{"formula": "HfAuZn2", "sg": "F-43m", "xc": "r2SCAN", "R at λ = 450 nm [%]": 42, "R at λ = 550 nm [%]": 47, "R at λ = 633 nm [%]": 56, "R at λ = 650 nm [%]": 58}
{"formula": "CuInPdPt", "sg": "I4̄m2, #119", "xc": "r2SCAN", "R at λ = 450 nm [%]": 54, "R at λ = 550 nm [%]": 57, "R at λ = 633 nm [%]": 59, "R at λ = 650 nm [%]": 60}